Computed values

HSE gives a nearest-neighbor Y_Zr–F_O pair in baddeleyite (ZrO2) (charge -1, spin 1/2, on the O site with 3 Zr at a mean 2.09 Å, about C1 symmetry, nucleus: Zr with 7 O at 2.05 to 2.29 Å, 5.71 Å from the atom with the most spin) (remark: hardly checked against measurements for such a metal; much of the isotropic part may be the PAW potential's error; the isotropic part is numerically unsure by about 3 MHz; the orbital term is left out, and may be large; the isotropic part lacks core polarization) a principal ⁹¹Zr hyperfine value (smallest in size) of -5.78 MHz, a principal ⁹¹Zr hyperfine value (middle in size) of -6.91 MHz and a principal ⁹¹Zr hyperfine value (largest in size) of -7.38 MHz.
HSE predicts that a La_Zr center in zircon (ZrSiO4) (charge +1, spin 1, about C1 symmetry, nucleus: Zr with 8 O at 2.05 to 2.31 Å, 2.11 Å from the atom with the most spin) (remark: the defect's images may have set the spin's place; the isotropic part is numerically unsure by about 3 MHz; the isotropic part lacks core polarization) has a principal ⁹¹Zr hyperfine value (smallest in size) of 5.04 MHz, a principal ⁹¹Zr hyperfine value (middle in size) of 5.39 MHz and a principal ⁹¹Zr hyperfine value (largest in size) of 5.90 MHz.